According to DFT-r2SCAN, Co2Ni2Ga3Hg (Fmmm) has a mean interatomic distance between mercury and its 8 nearest neighbouring atoms of 2.560 Å.